Calculated properties

Calculations on Hf2GeS4Se2 in Cm, no. 8 (-1.5% [010] uniaxial strain) with HSE06+D3(BJ) yield a minimum optical phonon frequency ω_min at the Γ point (imaginary modes negative) of 56.01 1/cm.
With HSE, we obtain for CsCl-type CoSi in Pm-3m (-2.25% biaxial strain in the (001) plane, other dimensions held) a minimum optical phonon frequency ω_min at the Γ point (imaginary modes negative) of 311.6 1/cm.
Calculations on Cu3NiAl8 in Pm-3m, no. 221 (in the unit cell of NiPt3Al8) with HSE yield a minimum optical phonon frequency ω_min at the Γ point (imaginary modes negative) of 146.7 1/cm.
With GGA-PBEsol, we obtain for WC-type ZrS (under biaxial strain of -1% in the (10-10) plane) a minimum optical phonon frequency ω_min at the Γ point (imaginary modes negative) of 328.7 1/cm.
Calculations on SrPbC4N4S4 in C2, no. 5 with HSE yield a minimum optical phonon frequency ω_min at the Γ point (imaginary modes negative) of 34.90 1/cm.
With SevenNet-l3i5 (machine-learned potential), we obtain for W2CoNi in Pmm2, no. 25 (in the unit cell of W2RuNi) a minimum optical phonon frequency ω_min at the Γ point (imaginary modes negative) of -53.82 1/cm.
Calculations on ordered Cs0.5Rb0.5AgSe in P4mm, no. 99 (in the unit cell of CsRbNa2Se2) with r2SCAN+D3(BJ) yield a minimum optical phonon frequency ω_min at the Γ point (imaginary modes negative) of 29.51 1/cm.
Calculations on Sr3Hf3Sb2P4 in P-1, no. 2 (in the unit cell of Ba3Hf3Sb2P4) with PET-MAD-S 1.6 (machine-learned potential) yield a minimum optical phonon frequency ω_min at the Γ point (imaginary modes negative) of 55.51 1/cm.
With PET-OMat-S (machine-learned potential), we obtain for ordered BeMg0.5Hg0.5Se2 in I-4, no. 82 a minimum optical phonon frequency ω_min at the Γ point (imaginary modes negative) of 59.50 1/cm.
Calculations on Al in Pm-3n with GGA-PBEsol yield a minimum optical phonon frequency ω_min at the Γ point (imaginary modes negative) of 108.9 1/cm.
With r2SCAN+D3(BJ)-ATM, we obtain for LiNbO3-type ZnTiO3 in R3c, no. 161 a minimum optical phonon frequency ω_min at the Γ point (imaginary modes negative) of 128.8 1/cm, a mean electronic dielectric constant ε_∞ of 5.536, a n_avg (long-wavelength limit, mean over directions) of 2.353 and a double refraction (n_e − n_o) of -0.140.
With PET-OMAD-S (machine-learned potential), we obtain for Ti3MoIr2 in Cmmm, no. 65 a minimum optical phonon frequency ω_min at the Γ point (imaginary modes negative) of 106.8 1/cm.